According to r2SCAN, SnO2 (P42/mnm) with Cl on 3.12% of the O sites (1.7×10²¹ cm⁻³) (periodic array of neutral dopants, at the undoped r2SCAN lattice, site symmetry mm2) (remark: not checked against measurements; another form is close in energy, and other methods may prefer it) has an interatomic distance from Cl averaged over its first nearest neighbors (1NN) of 2.388 Å, a minimum nearest-neighbour distance of Cl of 2.358 Å, a maximum nearest-neighbour distance of Cl of 2.403 Å, a Cl offset from the regular lattice position of 0.06 Å, a mean NN distance dNN of the replaced atom (undoped host) of 2.064 Å and a ⟨Δa/a⟩ expected on full cell relaxation of 1.064 %.